Simulation summary

Q: What does GLLB-SC give for defect chalcopyrite Al<sub>2</sub>CdTe<sub>4</sub> [I-4] (-2% [100] uniaxial strain)?
A: The theoretical band gap is 2.72 eV.

Task: estimate the PW91 result for SnCdSb<sub>2</sub> [P3m1] (+3% [0001] uniaxial strain).
Answer: theoretical band gap 0.00 eV